Calculated properties

1. orthorhombic NiPt₃Si₆V₂ (Fmm2, No. 42): r2SCAN density of states within about 0.4 eV of the Fermi energy 0.474 states/eV per atom, DOS spin polarization near E_F 62.38 %, largest on-site spin moment 0.956 μB
2. triclinic BaGa₂Mg₃ (P1̄, No. 2), neutral Mg vacancy defect (next to 4 Ga and 5 Mg), 36-atom cell: PBEsol density of states within about 0.4 eV of the Fermi energy 0.535 states/eV per atom